Simulation summary

compound & symmetry & method & calculated band gap [eV] \\
\hline
tetragonal Pb4CoCuAg2N2 & I4/mmm & HSE & 0.00 \\
trigonal MgZn2P2 & P-3m1 & r2SCAN50 & 3.39 \\